Task: estimate the HSE06//r2SCAN+rVV10 result for the reaction HCl(g) → HCl(surface, split or whole) on initially bare β-Si3N4(10-10), after adsorbing 6.8 HCl per nm² (1.32 nm² cell) (remark: not checked against measurements; a rebuilt layer, which a real surface needn't reach).
Answer: mean reaction energy between zero coverage and this coverage -2.57 eV and coverage-averaged reaction energy, 4.5 nm⁻² → this coverage -0.35 eV

Task: estimate the r2SCAN-D4/SMD//B3LYP-D4 result for the solution-phase reaction CH$_{3}$C(O)OOH + SiF$_{3}$(SnH$_{3}$) → CH$_{3}$COOH + SiF$_{3}$(OSnH$_{3}$) (solvent: water) (undissociated molecules at 1 mol/L in pure water, no explicit solvent) (remark: checked against only a few measurements).
Answer: reaction free energy at 25 °C -464.8 kJ/mol

Task: estimate the HSE06 on r2SCAN geometries result for an O atom (bonded to 2 In and 1 Ga; to 1 In, 1 Ga and 1 Zn without the defect; 3.71 Å from the defect) at interstitial H (charge +1; as a hydroxyl; nearest metals Zn at 2.4 Å, In at 2.5 Å, Ga at 2.6 Å, Ga at 2.9 Å and In at 2.9 Å) in a-In–Ga–Zn–O with cation ratio In:Ga:Zn = 3:1:2 (remark: such values missed their lab check; a learned potential made the glass; includes a lasting rearrangement of the glass).
Answer: oxygen-17 quadrupolar coupling C_Q 5.76 MHz

Q: What does DFT-PBEsol give for interstitial C in zinc-blende SiGe [F-43m] (an ordered alloy, in the lowest form on its migration path) (remark: not checked against measurements)?
A: The relaxation volume in charge state 0 is 8.7 Å³.

Task: estimate the r2SCAN+rVV10//rev-vdW-DF2 result for the reaction Ir(cyclo[CCH2CH2CHCHCH2CH2CH])* → Ir* + cyclo[CCH2CH2CHCHCH2CH2CH]* on Ir(111) precovered with 3.9 C per nm² (1.03 nm² cell) (remark: this method puts whole depositions too far uphill; the layer rearranges into a higher form than its reference, and a lower one may exist; the search may have missed a lower arrangement of the layer).
Answer: reaction energy for separately adsorbed reactants and products 1.58 eV

Q: What does r2SCAN+rVV10 give for an unsupported 8-cation-layer Hf$_{0.5}$Zr$_{0.5}$O$_{2}$ (-111) slab cleaved from the monoclinic P21/c phase (Hf and Zr in alternate planes, with 4 × (O replaced by 2 F) on each face per 44 Å² cell) (remark: not checked against measurements)?
A: The mean cation–anion bond length in cation layer 1 (numbered from the higher-vacuum-level side) is 2.105 Å, the mean cation–anion bond length in cation layer 2 (numbered from the higher-vacuum-level side) is 2.127 Å, the mean cation–anion bond length in cation layer 3 (numbered from the higher-vacuum-level side) is 2.133 Å, the mean cation–anion bond length in cation layer 4 (numbered from the higher-vacuum-level side) is 2.134 Å, the mean cation–anion bond length in cation layer 5 (numbered from the higher-vacuum-level side) is 2.134 Å and the mean cation–anion bond length in cation layer 6 (numbered from the higher-vacuum-level side) is 2.133 Å.

Task: estimate the DFT-PBEsol result for ZnO (wurtzite), Mg content 75% of cation sites (stress-free, one quasi-random Mg36Zn12O48 cell) (remark: not checked against measurements).
Answer: lattice parameter a 3.274 Å and lattice constant c 5.106 Å

Task: estimate the RPBE//r2SCAN+rVV10 result for the reaction In* + 3 F* + 2 Ga(NMe2)3(g) → In vacancy + InF(NMe2)2(g) + 2 GaF(NMe2)2(g) at a top In atom (originally bonded to 6 F) on (01-12) InF$_{3}$ (1.17 nm² cell) (remark: r2SCAN+rVV10 missed its lab check on which materials etch).
Answer: overall reaction energy per atom removed 2.65 eV

Q: What does HISS give for $\mathrm{H_{i}}$-$\mathrm{H_{i}}$ in m-HfO$_{2}$ (net spin 1 μB at charge -1 and 0 μB at charge -2, in a metastable form at charge -1) (remark: one charge is never the lowest (negative U); it has rearranged away from the named sites; the pair isn't bound at some charges; the host also self-traps holes; such values missed their lab check)?
A: The free-to-bound emission linewidth at 0 K (hole capture in charge state -2) is 0.56 eV.

Task: estimate the DD-r2SCAN result for the $\mathrm{Sb_{Al}}$ defect in sapphire (Al$_{2}$O$_{3}$) (net spin 0 μB at charge +2 and 1 μB at charge +1) (remark: one charge is never the lowest (negative U); from an extrapolated curve; such barriers missed their lab check, and real ones can be far lower).
Answer: classical activation energy for electron capture at charge +2, from the CC diagram 0.82 eV

Q: What does transition-state theory on ωB97M-V//r2SCAN+rVV10 with a CCSD(T) cluster correction give for the reaction CH3* + H* → CH2* + H2(g) (elimination from an adsorbed fragment; the group's H leaves with the other site's H, and its C atom bonds to that site) at an atom of a step's edge and a top atom bonded to it (C-CH3 and Si-H) on 4H-SiC(0001) with bilayer-height steps and H termination away from the reaction site (2.62 nm² cell) (remark: not checked against measurements)?
A: The log10 of the rate constant in s⁻¹ at 1100 °C is -0.5, the log10 of the rate constant in s⁻¹ at 1350 °C is 1.6 and the log10 of the rate constant in s⁻¹ at 1600 °C is 3.2.

Task: estimate the r2SCAN+rVV10 result for CF$_{3}$ adsorbate on non-crystalline SiO$_{2}$ with an areal density of 4.1 OH groups per nm² (coverage 0.69 per nm², intact) (remark: this method missed its lab check; one small patch, and a learned potential made the glass; the surface is metastable, as it has a lower form; at best metastable, as a reacted form is lower in r2SCAN+rVV10).
Answer: ΔE$_{ads}$ (negative means binding) -0.36 eV

Q: What does rev-vdW-DF2//r2SCAN+rVV10 give for the reaction [C5H4N]* + MoO2Cl2 → Cl* + [C5H4N]MoO2Cl* at a full inhibitor layer of pyridine (bound by pyridine → C5H4N* + ½ H2; 4.7 per nm²) on bare Cu(111) (1.48 nm² cell) (remark: not checked against measurements; from a constrained structure, not a true saddle; the adsorbed precursor is ionized, so this holds only at about one per cell)?
A: The surface reaction barrier starting from the adsorbed state is 1.79 eV.

Q: What does DFT-r2SCAN give for the $\mathrm{Be_{Pb}}$ defect in orthorhombic perovskite PbZrO$_{3}$ [Pbam] (on the 4g site with 4 O neighbours at a mean 2.50 Å) (remark: this charge state isn't settled)?
A: The nearest-neighbour distance d$_{NN}$ of Be (neighbour: O), charge +1 is 1.54 Å and the Be dopant offset from the lattice site at q = +1 is 1.36 Å.

Task: estimate the r2SCAN + Boltzmann transport with electron-phonon scattering result for Ni3Si [Pm-3m] (remark: this method missed its lab check).
Answer: ρ$_{ph}$(295 K) 35.2 micro-ohm cm and carrier mean free path of the electrons at 295 K, as the ρλ product over the electron-phonon resistivity 6.83 nm

Task: estimate the ωB97X-D3(BJ) result for gaseous LuH (name: lutetium monohydride).
Answer: Lu Hirshfeld charge 0.27 e and H Hirshfeld charge -0.27 e

Q: What does ωB97X-D3(BJ) give for gaseous AlH(nBu) (name: butylhydridoaluminium)?
A: The distance from central Al to ligand H is 1.610 Å, the distance from central Al to ligand C is 1.974 Å and the C–Al–H angle is 117 deg.

Q: What does r2SCAN+rVV10 + SOC give for W-substitutional Ti in freestanding ML 2H-WS$_{2}$ (remark: such values missed their lab check)?
A: The (0/−) CTL above the VBM is 0.50 eV, the (0/−) CTL below the CBM is 1.22 eV, the (0/-1) transition level referenced to vacuum is -5.23 eV, the (−/2−) CTL above the VBM is 1.58 eV, the (−/2−) CTL below the CBM is 0.13 eV and the (-1/-2) transition level referenced to vacuum is -4.14 eV.

Q: What does detailed balance with unit sticking on rev-vdW-DF2 give for Ru(tmm)(CO)3 adsorbed on Ru(10-11) (tmm: trimethylenemethane) (remark: this method missed its lab check on binding energies)?
A: The log10 of the rate constant for desorption in s⁻¹ at 200 °C is -27.2, the log10 of the rate constant for desorption in s⁻¹ at 300 °C is -19.1 and the log10 of the rate constant for desorption in s⁻¹ at 400 °C is -13.4.

Task: estimate the B3LYP-D4/C-PCM with no outer waters result for [Si(C$_{3}$H$_{2}$O$_{4}$)$_{2}$(OH)(H$_{2}$O)]- (solvent: water) (octahedral, singlet, ligand bound by 4 carboxyl O; ligand, in any protonation state: malonate).
Answer: largest harmonic wavenumber 3832 1/cm

Q: What does PBE0-D3(BJ) give for the gas-phase reaction CH3CH(CH3)NC(CH3)NC(CH3)CH3 → CH3CH(CH3)NCCH2 + CH3C(CH3)NH (remark: not checked against measurements)?
A: The 298 K enthalpy of reaction is 137.2 kJ/mol and the reaction entropy change, ΔS$_{r}$, at 298 K and 1 bar is 177 J/(mol K).

Task: estimate the r2SCAN ΔSCF result for $\mathrm{O_{i}}$-$\mathrm{H_{i}}$ in Ga1 In1 O4 Zn1 [P2/m] (Ga and Zn ordered in rows, charge +1, on the O site with 1 Ga at 1.94 Å and 3 In at 2.21 to 2.23 Å, atom: O with 1 H at 0.99 Å, 2 Ga at 2.00 to 2.02 Å, 1 Zn at 2.16 Å and 1 O at 2.57 Å, 1.0 Å from the defect) (remark: such values missed their lab check).
Answer: O 1s XPS chemical shift vs. the equivalent site in the defect-free crystal 2.27 eV, O 1s core-level shift with respect to the site-averaged pristine bulk value 2.53 eV, initial-state component of the oxygen 1s XPS chemical shift, referenced to the same crystallographic site in the defect-free host 1.80 eV and ΔE$_{B}$(O 1s) due to final-state effects (vs. the same site in the pristine host) 0.47 eV

Q: What does r2SCAN-D4//ωB97X-D3(BJ) give for the dissociative attachment process e + CrO(OH) → O + Cr(OH)⁻ in the gas phase (remark: not checked against measurements)?
A: The E$_{th}$ (thermochemical, 0 K) is 5.09 eV.

Task: estimate the DFT-r2SCAN result for AlN (wurtzite), Sb content 16.7% of cation sites (stress-free, one quasi-random Al40Sb8N48 cell) (remark: the same calculation in r2SCAN+rVV10 missed its lab check).
Answer: ordinary component of the high-frequency dielectric tensor, E ⊥ c 6.11 and ε$_{∞}$ parallel to c 7.00